DFT results

We ran HSE06 on ruthenium at an interstitial site in m-hafnium oxide (N↑ − N↓ equivalent to 2 μB at q = +4 and 1 μB at q = +3) (remark: an unsure charge correction) and found that its mass-weighted structural difference ΔQ = (Σ mi ΔR_i²)^½ between charge states +4 and +3 is 2.22 amu^½ Å and its largest atomic displacement between the +4 and +3 charge states is 0.12 angstrom.